Computed values

LiCu2Si in Fm-3m, r2SCAN structure
functional: HSE06 + Boltzmann transport with a constant relaxation time
remark: the same calculation in r2SCAN missed its lab check on Hall coefficients for a constant mean free path
normal Hall coefficient at 295 K (low field, negative for n-type conduction): 1.29 ×10⁻¹⁰ m³/C

C in Fd-3m, #227, oxygen at a substitutional site, charge state +1, 1 unpaired electron, free-carrier scattering neglected, defect concentration 1 × 10²⁰ cm⁻³
functional: r2SCAN + T-matrix and Boltzmann transport
remark: this method missed its lab check on dopants that give free carriers; leaves out scattering by the defect's spin or reorientation
mean phonon-defect scattering rate at 4 THz (mass perturbation only): 0.0048 ns⁻¹
mean phonon-defect scattering rate at 6 THz (mass perturbation only): 0.026 ns⁻¹
mean phonon-defect scattering rate at 8 THz (mass perturbation only): 0.091 ns⁻¹
mean phonon-defect scattering rate at 12 THz (mass perturbation only): 0.64 ns⁻¹
mean phonon-defect scattering rate at 16 THz (mass perturbation only): 4.0 ns⁻¹
mean phonon-defect scattering rate at 24 THz (mass perturbation only): 10 ns⁻¹

elementary step CH3C(CH2)CHC(CH2)(CH3)O* + * → CH3C(CH)CH2* + CH3C(CH2)O* on Ru(10-15)
functional: harmonic transition-state theory on rev-vdW-DF2
remark: this method missed its lab check on barriers
log10 kf(200 °C) in s⁻¹: 5.8
log10 kf(300 °C) in s⁻¹: 7.1
log10 kf(400 °C) in s⁻¹: 8.0
log10 of the backward rate constant in site⁻¹ s⁻¹ at 300 °C and unit coverages: -1.5

gaseous RhH(CO)2⁻, doublet, anion of: dicarbonylhydridorhodium
functional: ωB97X-D3(BJ)
vibrational zero-point energy: 0.566 eV
lowest harmonic wavenumber ν̃_min: 73 1/cm
highest ν_harm: 2023 1/cm

Si(100)-(2×1):NH2,H (one pair per dimer, NH2 confined to one side of the dimer row), reaction NH2* + BuSH → SBu* + NH3 (BuSH = butanethiol), slab cell with a surface area of 1.18 nm²
functional: r2SCAN+rVV10
remark: this method missed its lab check on barriers
Ea from the adsorbed state: 0.51 eV
transition-state energy relative to the separated reactants: -0.03 eV

the gas-phase dissociative ionization e⁻ + Mo(NtBu)Me → MoMe + NtBu⁺ (rearranged) + 2 e⁻
functional: PBE0-D3(BJ)//ωB97X-D3(BJ)
remark: not checked against measurements
thermodynamic threshold energy at 0 K: 9.94 eV

gas-phase dissociative electron attachment e⁻ + PbMe → Pb⁻ + CH3
functional: ωB97M-V//ωB97X-D3(BJ)
remark: not checked against measurements
thermodynamic threshold energy at 0 K: 1.21 eV

pristine Mo(110), reaction [C5H4N]* + Mo(NtBu)2(NMe2)2 → NMe2* + [C5H4N]Mo(NtBu)2(NMe2)* (Mo(NtBu)2(NMe2)2 = bis(tert-butylimido)bis(dimethylamido)molybdenum) at a full inhibitor layer of pyridine (bound by pyridine → C5H4N* + ½ H2; 4.6 per nm²), cell footprint 1.54 nm², gas pressure set to 10 Pa
functional: transition-state theory on r2SCAN+rVV10
remark: not checked against measurements; from a constrained structure, not a true saddle; with estimated vibrations
log10 A (s⁻¹), reaction from the adsorbed state, 250 °C: 9.5
log10(k/s⁻¹) from the adsorbed state at 250 °C: -38.3

m-HfO2, interstitial titanium, μ_tot(q = +3) = 1 μB, μ_tot(q = +2) = 0 μB
functional: DD-r2SCAN
remark: the spin is unsure; a lower electronic state was found; the host also self-traps holes; such barriers missed their lab check, and real ones can be far lower
Eb (Marcus), hole capture, q = +2: 1.88 eV

hydrogen–vacancy complex (one H in V_O) in amorphous InGaZnO4 quenched at a rate of 270 K ps⁻¹, q = 0, H–Ga = 1.79 Å, H–In = 1.97 Å, nearest O at 2.45 Å from H
functional: r2SCAN
remark: a learned potential made the glass
QB(H): -0.49 e

non-crystalline Al2O3 with 7.2 surface OH groups per square nanometer, reaction OH* + tBuCOOH → O2CtBu* + H2O (tBuCOOH = pivalic acid), cell footprint 1.11 nm², gas pressure set to 10 Pa
functional: transition-state theory on optB88-vdW//r2SCAN+rVV10
remark: r2SCAN+rVV10 missed its lab check on sticking probabilities; includes a surface proton's move; one patch of a glass that a learned potential made; the slab has a lower form; with estimated vibrations
log10(k/s⁻¹) from the adsorbed state at 250 °C: 9.0

the reaction CHC(CF3)O* + O* → CC(CF3)O* + OH* on Rh(111)
functional: r2SCAN+rVV10//rev-vdW-DF2
remark: not checked against measurements; the slab's lower magnetic state isn't used
ΔE of reaction with adsorbates at infinite separation: 0.18 eV

amorphous 2:2:1 indium-gallium-zinc oxide, In atom (bonded to 5 O at 2.04 to 2.28 Å), quenched, defect-free, sample ID 2
functional: r2SCAN
remark: such values missed their lab check, which had only other elements; a learned potential made the glass
quadrupole coupling constant C_Q of ¹¹⁵In: -162 MHz
EFG tensor asymmetry: 0.73

gaseous Re(NMe2), name: (dimethylamido)rhenium
functional: ωB97M-V without VV10//ωB97X-D3(BJ)
dipole moment μ: 0.81 D

RuF3 adsorbed on I-precovered (4.7 nm⁻²) Al-terminated RuAl(100), lateral cell area: 1.07 nm²
functional: rev-vdW-DF2
minimum adsorbate–surface Ru–Al distance: 2.50 Å
shortest bond between an Ru atom of the adsorbate and an Ru atom of the surface: 3.09 Å
minimum adsorbate–surface F–Al distance: 1.76 Å
longest Ru-F bond length in the adsorbate: 2.13 Å

planar-constrained hexagonal h-GaN with 50% of the cations replaced by Lu, stress-free, Ga24Lu24N48 SQS supercell, one configuration
functional: r2SCAN
remark: not checked against measurements
ΔE relative to wurtzite: 138.2 meV per formula unit

HI on hydroxylated monoclinic ZrO2(-111) with 4.5 bridging OH per nm², coverage 0.75 per nm², reacted: split into I (on Zr) and H (on O), 1 I-H bond opened
functional: r2SCAN+rVV10
remark: not checked against measurements; other products may be lower
adsorption energy of the reacted state relative to the gas-phase molecule (negative if exothermic): -1.90 eV

Ge dangling bond with two Ge back bonds and one O back bond near the Ge(001)/HfO2 interface after F addition, d = 0.3 Å into Ge, interface 2: lower Ge(001)/HfO2
functional: HSE06
remark: one site in one model; the site was built around H, so may be tight; a lower structure may be missing; not checked against measurements
E(products) − E(reactants) for passivation by atom exchange with molecular F2, with εF at germanium midgap: -3.26 eV
energy change on passivation by HF, giving off 1/2 H2, with the Fermi level at the centre of the germanium band gap (negative if energy is released): -0.35 eV

(100)-oriented β-ZrF4 surface, reaction Zr* + F* + CH3OH(g) → Zr(OCH3)* + HF(g) at a top Zr atom (originally bonded to 6 F), A = 1.54 nm² per surface cell
functional: r2SCAN+rVV10
remark: not checked against measurements
reaction energy of the ligand's uptake: -0.05 eV

interstitial C near the interface of SiO2 on the polar faces of 4H-SiC, 6.8 Å into the 4H-SiC from interface 1, the Si face, (0001), of 4H-SiC against SiO2, bonded to 1 C + 2 Si at charge +2, bonded to 1 C + 3 Si at charge -2
functional: HISS
remark: one site in one model; the same calculation in HSE06 missed its lab check
effective correlation energy U_eff at charge state 0: 0.89 eV
effective correlation energy U_eff at charge state -1: 0.47 eV

gaseous Mo(tBu)F5, name: (tert-butyl)pentafluoromolybdenum
functional: ωB97X-D3(BJ)
Hirshfeld charge on Mo: 1.02 e
net Hirshfeld charge on the tert-butyl fragment: 0.06 e
lowest Hirshfeld (stockholder) charge at any one fluorine centre: -0.24 e
Hirshfeld charge of the most positive fluorine atom: -0.19 e

amorphous In-Zn-O with In:Zn = 1:3, O atom (neighbours Zn at 1.98 Å (which has 3 O), Zn at 1.99 Å (5 O), Zn at 2.00 Å (5 O), Zn at 2.01 Å (4 O); 2.72 Å from the defect) at an O vacancy holding two H (charge +1; as two H on metals; the missing O was bonded to 1 In and 3 Zn; nearest metals Zn at 1.9 Å, Zn at 2.1 Å, Zn at 2.2 Å, In at 2.4 Å and Zn at 3.0 Å)
functional: HSE06 on r2SCAN geometries
remark: a learned potential made the glass; the structure isn't a minimum in HSE06; this form is never the stable one in HSE06
contact hyperfine parameter for O-17: -9.0 MHz
¹⁷O hyperfine coupling Axx (smallest-magnitude principal value): 2.7 MHz
¹⁷O hyperfine principal value (intermediate in magnitude): 2.9 MHz
largest-magnitude principal value of the ¹⁷O hyperfine tensor: -32.6 MHz

gas-phase reaction IrO2 → Ir + O2
functional: ωB97M(2)//PBE0-D3(BJ)
remark: the same calculation in ωB97M-V missed its lab check on main-group barriers; the saddle lies below the separated products; far from the other functionals
transition-state enthalpy relative to reactants at 298 K, one step: 491.4 kJ mol⁻¹

AlMe2Cl adsorbed on amorphous SiO2 with 4.1 Si-CH3 per nm², molecular adsorbate, areal density 0.69 nm⁻²
functional: RPBE-D3//r2SCAN+rVV10
remark: not checked against measurements; one small patch, and a learned potential made the glass; counts from the monomer, though the vapour can be largely dimers
adsorption energy, defined as E(adsorbate/surface) − E(surface) − E(free adsorbate): -0.84 eV